{"compound": "P42/nmc tetragonal ZrO2, La on 6.25% of cation sites, compensating O vacancies on 1.56% of O sites", "system": "ε_xx = ε_yy = -3% referred to the polar phase's (001) plane, this phase's own lowest-energy orientation, one SQS realization, Zr30La2O63", "method": "GGA-PBEsol", "remark": "the same calculation in r2SCAN+rVV10 missed its lab check", "energy referenced to the polar Pca21 film [meV per formula unit]": -26.1}
{"compound": "acid-mediated hydrolysis of the silicon–fluorine bond by aqueous H3O⁺ on a halogen-etched silicon surface modeled as a Si(SiH3)3–F cluster", "system": "2 more waters included explicitly, 1 mol dm⁻³ etchant, proceeds directly with no adduct", "method": "ωB97M-V/SMD//B3LYP-D4", "remark": "this method missed its lab check; probably too high, as the hydronium must stay beside the bond", "reactant-complex free energy at 25 °C, referenced to the free reactants [kJ/mol]": 32.3, "ΔG_TS vs. isolated reactants (Si–O formation + Si–F scission + H transfer, T = 25 °C) [kJ/mol]": 76.3, "relative Gibbs energy of the post-reaction complex (25 °C, separated reactants as zero) [kJ/mol]": 68.3}
{"compound": "dissociation of adsorbed SiHCl3 into adsorbed SiCl3 and H on the Si-terminated C54-TiSi2(111) surface precovered with 1.7 C6H6/nm²", "system": "supercell area of 1.82 nm²", "method": "harmonic transition-state theory on RPBE//rev-vdW-DF2", "remark": "an adsorbed state may be short-lived; no saddle, as the path falls straight to the products; may be too fast, as any rise to the separated fragments isn't counted; the reactant is unbound in this method, so this means little", "log₁₀ of the forward rate constant k_f (s⁻¹) at 200 °C": 10.0, "log₁₀ of the forward rate constant k_f (s⁻¹) at 300 °C": 10.4, "log₁₀ of the forward rate constant k_f (s⁻¹) at 400 °C": 10.6}
{"compound": "decomposition of surface-bound CH3CHOH to surface-bound CH3CHO and hydrogen adatom on Pt(111)", "method": "optB88-vdW//rev-vdW-DF2", "remark": "the same calculation in rev-vdW-DF2 missed its lab check", "transition-state energy relative to the adsorbed reactant [eV]": 0.68}